Computed values

Crystal; Symmetry; System; Method; Remark; WF [eV]
InSbSe3; -; neutral vacant Sb site in a sheet, 35-atom simulation cell; TM; doubtful; 5.59
rhombohedral Hf2AlN; R-3m, #166; (11-20) slab, 6.3 Å slab; r²SCAN; -; 3.26
MnNiN2; I-42d; (110) surface, 4.5 Å film; GGA-PBEsol; -; 4.90
rhombohedral Fe5Pt; R-3m, #166; (11-20) slab, 7.7 Å slab; HSE; not the ground state; 3.95
Fe2Al; I4/mmm; (100) surface, 4.3 Å film; GGA-PBEsol; -; 3.94
trigonal Hf3NbC2Si2; P3m1, #156; (11-20) slab, 4.8 Å slab; optB88-vdW; -; 3.65
cubic Rh2ZnGe; Fm-3m, #225; (110) slab, 8.4 Å slab; HSE; -; 4.78
MnAsS4; -; neutral antisite As on the S sublattice (next to 1 As and 2 Mn) in a sheet, 36-atom simulation cell; r²SCAN; doubtful; 5.70
Sc2RhPd; P4/mmm; (110) surface, 9.0 Å film; r²SCAN+SOC; -; 3.85
trigonal SrLaCu2As2; P-3m1, #164; (11-20) slab, 6.2 Å slab; GGA-PBEsol; -; 3.23
orthorhombic Pd3Ge; Pnma, #62; (010) slab, 3.9 Å slab; r²SCAN; -; 4.46
monoclinic La3Ni4Si2; C2/m, #12; (010) slab, 8.0 Å slab; r²SCAN+rVV10; -; 3.54